DFT (r2SCAN) gives a vacant Si site near the interface of SiO2 on 4H-SiC(11-20) (4H-SiC side of interface 1, depth 2.3 Å, site with 4 C neighbors) (remark: one site in one model; the defect moves or rebonds away from this site; its rebonding leaves an atom further out short of a bond; the same calculation in HSE06 missed its lab check) a defect level (+2/+1) above EV of 4H-SiC of 0.74 eV.